compound; space group; functional; remark; result
SrGeO2(OH)2; Fdd2, #43; a search for surface states (r²SCAN); may differ on a face or cut of like energy; calculated E_g(surface, semilocal) 4.16 eV
Pb4ZrTi3O12 (PZT 25/75); I4mm, #107; r²SCANh; -; volume 13 A^3/atom
V2WO8; P-3m1, #164; a fit to the RPA's screening (on r²SCAN's bands); -; inverse screening length 1.27 Å⁻¹
Sc7Pd40AlSn8; I4/mmm, #139; r²SCAN; -; "density 9.66 g/cm³; decomposition energy (negative if stable) 22 meV per atom; cohesive energy of the solid 4.65 eV/atom; electronic density of states at the Fermi level N(E_F) 0.22 per eV per atom"